Simulation summary

Calculations on single Ni atom on free-standing ML 1H-WS2 with a pair of nearest-neighbour vacant S columns with rev-vdW-DF2 on r²SCAN+rVV10 geometries (remark: not checked against measurements) yield an energy barrier for passing through the monolayer from the landing site of 1.91 eV.
Calculations on an iron atom occupying a titanium lattice site (FeTi) in rutile O2Ti (charge 0, spin 2, about D2h symmetry) with r²SCAN on HSE06 geometries yield a N↑ − N↓ summed over all Fe atoms of 3.38 electrons, a N↑ − N↓ summed over all O atoms of 0.49 electrons and a N↑ − N↓ summed over all Ti atoms of 0.13 electrons.
Calculations on the gas-phase reaction AsH2(SiMe3) → AsH2 + SiMe3 with a collision-limit estimate on CCSD(T)//PBE0-D3(BJ) (remark: not checked against measurements) yield a log10 of an upper bound on the high-pressure rate constant in s⁻¹ at 200 °C of -13.9, a log10 of an upper bound on the high-pressure rate constant in s⁻¹ at 300 °C of -8.3 and a log10 of an upper bound on the high-pressure rate constant in s⁻¹ at 400 °C of -4.5.
With DFT-r2SCAN, we obtain for O bound to a monovacancy in cubic Au [Fm-3m] (vacancies in equilibrium, under 1 bar each of H2O and H2, if no compound forms) (remark: not checked against measurements) a base-10 logarithm of the solid solubility of oxygen at 100 °C in atoms per matrix atom of -48.3, a base-10 logarithm of the solid solubility of oxygen at 400 °C in atoms per matrix atom of -27.1 and a base-10 logarithm of the solid solubility of oxygen at 800 °C in atoms per matrix atom of -17.1.
Calculations on the reaction C5H14NSi* + H2 → SiMe3(NMe2) + H* at a full inhibitor layer of (dimethylamino)trimethylsilane (bound by SiMe3(NMe2) → SiC5H14N* + ½ H2; 1.9 per nm²) on bare Ru(0001) (1.57 nm² cell) with rev-vdW-DF2//r²SCAN+rVV10 (remark: r2SCAN+rVV10 missed its lab check on layers' densities and losses) yield a reaction energy from the separated reactants to the adsorbed products of -0.47 eV, an overall energy change of reaction from isolated reactants to isolated products of 0.45 eV and a product desorption energy of 0.92 eV.
With transition-state theory on HSE06-D3(BJ)//r²SCAN+rVV10, we obtain for the reaction [C6H6N]* + HfCl4 → Cl* + [C6H6N]HfCl3* at a full inhibitor layer of aniline (bound by aniline + OH* → C6H6N* + H2O; 3.6 per nm²), less one molecule per cell, on OH-covered wurtzite CoO(0001) (5.7 bridging OH/nm²) as a model for the native oxide on Co (1.40 nm² cell, gas at 10 Pa) (remark: not checked against measurements; no saddle was found; the product can fall back, so it assumes a further step that takes 1 s; the products lie above the transition state; with estimated vibrations) a base-10 logarithm of the per-site net rate in s⁻¹ at 150 °C, assuming no competing reactions of -4.6, a base-10 logarithm of the per-site net rate in s⁻¹ at 250 °C, assuming no competing reactions of -3.5 and a base-10 logarithm of the per-site net rate in s⁻¹ at 350 °C, assuming no competing reactions of -2.7.
With ωB97M-V//r²SCAN+rVV10, we obtain for CF on hydroxylated monoclinic HfO2(-111) with 2.3 terminal and 2.3 bridging OH per nm² (coverage 0.76 per nm², intact) (remark: not checked against measurements; at best metastable, as a reacted form is lower in r2SCAN+rVV10) an Ead (negative values indicate attraction to the surface) of -2.00 eV.
Calculations on gaseous SiF3(StBu) (name: (tert-butanethiolato)trifluorosilane) with binary-encounter-Bethe (BEB) theory on Hartree-Fock orbitals with an ωB97M-V threshold (remark: not checked against measurements) yield a total electron-impact ionization cross section at 70 eV of 17.4 Å², a total electron-impact ionization cross section at 100 eV of 17.5 Å², a total electron-impact ionization cross section at 200 eV of 14.5 Å², a total electron-impact ionization cross section at 500 eV of 8.83 Å² and a total electron-impact ionization cross section at 1000 eV of 5.44 Å².
With DFT-r2SCAN, we obtain for interstitial nitrogen (N_i) in beta-N4Si3 (charge +1, on the N site with 3 Si at 1.73 Å) a Bader effective charge of an individual N atom at a distance of 0.0 Å from the defect center of -0.89 e, a Bader effective charge of an individual N atom at a distance of 1.2 Å from the defect center of -0.93 e, a Bader effective charge of an individual Si atom at a distance of 1.8 Å from the defect center of 3.08 e, a Bader effective charge of an individual Si atom at a distance of 1.9 Å from the defect center of 3.12 e, a Bader effective charge of an individual N atom at a distance of 2.4 Å from the defect center of -2.31 e and a Bader effective charge of an individual N atom at a distance of 2.6 Å from the defect center of -2.29 e.
Calculations on w-ZnO:Mg with Mg at 41.7% of cation sites (stress-free, one quasi-random Zn28Mg20O48 cell, single domain) with DFT (LDA) (remark: the same calculation in r2SCAN+rVV10 missed its lab check) yield a piezo coefficient d33 of 16.0 pm/V, a piezo coefficient d31 of -7.3 pm/V, a piezo coefficient d15 of -11.3 pm/V and a thin-film piezoelectric coefficient d33,f along c, substrate-clamped of 7.62 pm/V.
With r²SCAN+rVV10, we obtain for the reaction Si-C + NH3 → Si-NH2 + H-C of one molecule with one Si-C bond in organosilicate glass (SiCOH) with CH2 as a quarter of its bridges (modelled as Si32C16O48H32) (at one 1.87 Å bond picked as typical, with the attacked Si bonded to 2 O and 2 C, and the leaving C to 2 H and 2 Si at angles of 108°, 108° and 120° to the bond) (remark: this method missed its lab check on reaction energies; the glass is a bond-switching model) a Gibbs energy of reaction ΔrG (25 °C, all partial pressures 1 bar) of 0.88 eV, a Gibbs energy of reaction ΔrG (400 °C, all partial pressures 1 bar) of 1.45 eV and a Gibbs energy of reaction ΔrG (900 °C, all partial pressures 1 bar) of 2.16 eV.
With PBE0-D3(BJ)//ωB97X-D3(BJ), we obtain for the gas-phase dissociative electron attachment e⁻ + Ta(SiMe3)F4 → Ta(SiMe3)F3⁻ + F (remark: not checked against measurements) a 0 K thermochemical limit for the reaction of 4.97 eV.
With TASK on r²SCAN geometries, we obtain for SiGe (space group F-43m) doped with 3.7×10²⁰ cm⁻³ C occupying 1.56% of the Si sublattice (ordered alloy, periodic array of neutral dopants, at the undoped r2SCAN lattice, no spin-orbit coupling) (remark: not checked against measurements) a dopant-induced VB edge shift (host-core reference) of -0.002 eV, an unfolded spectral weight of the valence band maximum of 99 %, a carbon character of the valence band edge of 0.7 %, a CBM shift upon doping, with host-core alignment of -0.011 eV, a fraction of spectral weight preserved at the conduction band edge of 94 % and a C share of the CB edge of 2.3 %.
With r²SCAN + Boltzmann transport, we obtain for F/CoSi2(100), Si-terminated, CaF2-type substrate, one adsorbed F atom per cell (113 Å² surface cell) (remark: this method missed its lab check on pure metals; the bare face reconstructs in this cell) a drift-momentum loss fraction 1 − p on electron scattering (specular = 0) of 0.661, a thickness-normalized surface resistivity contribution, Δρ·t per surface, thick film of 10.83 μΩ cm nm, a cross section for diffuse scattering per defect of 3.3 Å² and an added resistivity × thickness versus the clean surface, scaled to one defect per nm² of 0.54 μΩ cm nm.
With HSE06 on r²SCAN+rVV10 geometries, we obtain for P42/nmc tetragonal ZrO2, Ga on 12.5% of cation sites, compensating O vacancies on 3.12% of O sites (clamped to the polar phase's (001) plane at 0% biaxial strain, in its own lowest orientation, one quasi-random Zr28Ga4O62 cell) (remark: not checked against measurements; the tetragonal cell is distorted, and is tetragonal only on average) a calculated bandgap energy (counting any defect levels) of 5.37 eV.
Calculations on antipolar orthorhombic (Pbca) HfO2 with Al on 6.25% of the cation sites and compensating vacancies on 1.56% of the O sites (clamped to the polar phase's (111) plane at +1% biaxial strain, in its own lowest orientation, one quasi-random Hf30Al2O63 cell) with r²SCAN+rVV10 yield an ECN of Al of 5.3, an average bond distance of Al to its bonded neighbors of 1.942 angstrom, an ECN of Hf of 6.7, an average bond distance of Hf to its bonded neighbors of 2.132 angstrom, an ECN of O of 3.4 and an average bond distance of O to its bonded neighbors of 2.118 angstrom.